Crystal, Space group, System, Theory, Remark, Result
PON, P2221, -, DFT-r2SCAN, -, hole self-trapping energy 0.70 eV; depth of the self-trapped hole's level 1.84 eV
"BN: monolayer hexagonal BN with 3 C added and 1 N removed, structure ec8055", -, -, DFT-r2SCAN, -, energy from the start -0.94 eV
SrPaF7, P21/m, -, DFT-r2SCAN, -, magnetic moment 0.00 μB/atom
"Na/Pb co-doped SnS (Na: 10^19.46 cm⁻³, Pb: 10^19.4 cm⁻³, growth temperature: 200 °C, anion share: 1)", -, -, VASP (PBEsol with hybrid band edges), an upper limit, log10 of the compensating charge per cm³ 12
Ag2ZnIBr3, R-3m, -, r2SCAN+rVV10, -, magnetic moment 0.00 μB/atom
NaSb(BO3)2, R-3, -, DFT-HSE06, -, calculated band gap 5.62 eV
KLiTe, P4/nmm, Sb substitutional on Te (SbTe), "r2SCAN+rVV10, against HSE06's band edges", -, "defect's acceptor level, above the valence-band top 1.30 eV"
"MoTe2, doped with 10^20.5 cm⁻³ Nb, grown at 800 °C with anion share 1 and 10^−1.5 bar of hydrogen, annealed at 475 °C", -, -, VASP (PBEsol), -, log10 of the holes per cm³ 20.50; acceptor level 0.0592 eV; log10 of the solubility per cm³ 20.73; supersaturation -0.0959 eV
CsThAu4, P6/mmm, -, r2SCAN+rVV10, -, magnetic moment 0.00 μB/atom
"Cu: the Cu(111) surface with 2 C and 2 O added, and 1 Cu removed, structure 8c2114", -, -, our DFT code (PBEsol), -, energy from the start -2.10 eV
defect chalcopyrite ZnAl2Te4, -, -, DFT-HSE06, -, calculated least direct gap 2.53 eV
AgTaO3, R-3c, -, DFT-HSE06, -, calculated band gap 3.44 eV
Li3BiO3, R-3, -, DFT-r2SCAN, -, magnetic moment 0.00 μB/atom
La2IrGe2(001) surface, C2/m, -, r2SCAN+rVV10, -, work function 2.47 eV
Gd2CI, R-3m, -, DFT-r2SCAN, -, formation energy -0.89 eV/atom
GeI2, R-3m, -, r2SCAN+rVV10, -, magnetic moment 0.00 μB/atom